| compound | symmetry | system | theory | result | expt. |
|---|---|---|---|---|---|
| elemental phosphorus (P) | C2/m, #12 | - | r2SCAN+rVV10 | modulus of rigidity 4 GPa; Young's modulus of elasticity 10 GPa | P (white, I-43m): shear modulus = 1.77 GPa, Young's modulus = 4.61 GPa |
| Ta5Si3B | P63/mcm, #193 | (11-22) slab | DFT (r2SCAN) | vacuum work function 4.41 eV | - |